First-principles data

At the ωB97M-V//r2SCAN+rVV10 level, MoO2Cl2 adsorbed on aminated (001) surface of monoclinic HfO₂ with bridging NH₂ and OH densities of 3.8 and 3.8 nm⁻², respectively (1.06 nm² supercell) (remark: not checked against measurements; the slab has a lower form) shows an E_ads of the molecule (negative = bound) of -2.01 eV.